First-principles data

Formula & Symmetry & System & Functional & Result \\
\hline
InGaNAs & P3m1 & - & DFT (PBE) & length of lattice vector a 3.710 Å; lattice constant c 6.617 Å; ρ$_{calc}$ 5.756 g/cm^3; mean nearest-neighbor separation 2.278 Å; closest atom–atom distance 2.189 Å \\
PtS$_2$ (platinum disulfide) & P-3m1, no. 164 & ultrathin sheet, 1 ML & PET-OMAD-S+D3(BJ) (machine-learned potential) & cleavage energy E$_{cl}$ 0.91 J/m² \\